PBEsol + defect scattering theory predicts that an interstitial B atom complexed with a Ti monovacancy in TiSi₂ in #70 (in a hole beside the vacant site, with a the shortest axis and c the longest) (remark: not checked against measurements; another form has nearly the same energy) has an isotropic average of the dilute-limit defect resistivity per at.% of 35.9 μΩ cm per at.%.
ωB97M-V/SMD//B3LYP-D4 gives H₂PO₄⁻-mediated Si–N bond breaking in the Si(NH₂)F₂-N(SiH₃)₂ cluster model of silicon nitride in water (3 further explicit waters, etchant at 1 mol/L, associative path) (remark: this method missed its lab check; rough, as its top isn't a saddle; ωB97M-V's Si-N barriers are far below those from measured etch rates) a gas-phase electronic energy component of the Gibbs free energy of activation at 25 °C of -89.6 kJ mol⁻¹, a continuum solvation contribution to the Gibbs energy of activation at 25 °C of 59.3 kJ mol⁻¹, a zero-point energy contribution to the Gibbs free energy of activation at 25 °C of 6.5 kJ mol⁻¹, a thermal contribution to the activation enthalpy (excluding zero-point energy) at 25 °C of 0.2 kJ mol⁻¹ and an activation entropy term −TΔS‡ at 25 °C of 53.7 kJ mol⁻¹.
HSE06 hybrid DFT gives substitutional As on the O site in wurtzite BeO in #186 (neutral, 1 unpaired electron) (remark: its small supercell probably lowers the symmetry; from a small supercell, whose images affect the defect strongly) a d(As–Be) to the closest Be atom of 1.96 Å, a spring constant for stretching between arsenic and the closest beryllium atom of 15.1 eV/Å², an interatomic distance r_As–Be (2nd nearest Be) of 1.99 Å, an As–Be stretching force constant for the 2nd nearest Be atom of 13.2 eV/Å², a d(As–Be) for the 3rd nearest Be atom of 1.99 Å and an As–Be stretching force constant for the 3rd nearest Be atom of 10.0 eV/Å².
r2SCAN meta-GGA predicts that He trapped at a vacancy of Al in NbAl₃ in #139 (the lowest of the inequivalent Al sites, He next to 4 Nb and 8 Al) has a shortest He-Nb interatomic distance of 2.76 Å, a shortest He-Al interatomic distance of 2.86 Å and an off-center displacement of He from the vacancy at the nearest ideal Al site of 0.00 Å.
r2SCAN meta-GGA predicts that interstitial Al in wurtzite AlN in #186 (net spin 1 μB at charge 0 and 0 μB at charge -1, in a metastable form at charge 0) (remark: such values missed their lab check) has a spectral width of the emission at T = 0 K (h⁺ capture, initial q = -1) of 0.40 eV.
a mean-field microkinetic model on optB88-vdW//rev-vdW-DF2 (worse than guessing on published processes) gives thermal ALD of HfSi on Si-terminated HfSi(210) (axes b < c < a) from HfI4, then SiH4, then H2 (doses: 10 Pa for 2 s then 100 Pa for 10 s then 100 Pa for 10 s, with 5 s purges) (remark: this model missed its lab check; no growth of HfSi; that may be false, as this functional puts deposition too far uphill) a net growth per cycle of hafnium at a deposition temperature of 400 °C of 0.016 atoms/nm² and a net growth per cycle of silicon at a deposition temperature of 400 °C of 0.032 atoms/nm².
r2SCAN molecular dynamics gives the recoil ejection of OH from the surface of α-quartz SiO₂(0001) + 3.5 HCl nm⁻² (added to the bare, siloxane-closed surface) (kick along the outward normal to the group OH as a whole, which has 1 O-Si bond to the surface and whose O lies 0.72 Å below the highest atom, 1.44 nm² cell at 0 K, one trajectory after a recoil of 6.983 eV) a maximum attractive force on the departing OH of 4.98 eV/Å, an outward normal displacement Δz of OH at the force maximum of 0.44 Å, a polar angle of the OH flight direction upon escape from the surface of 31 degrees, an in-plane translational energy of OH on leaving the surface of 0.10 eV, a kinetic energy of OH in its center-of-mass frame as it clears the surface of 0.00 eV and a substrate kinetic energy as OH escapes from the surface of 0.37 eV.
rev-vdW-DF2 predicts that the reaction CH3NH2* → CH2NH2* + H* on Al-terminated D023-ZrAl3(110) (remark: not checked against measurements) has a surface reaction energy ΔE, each adsorbate in its own cell of -0.11 eV.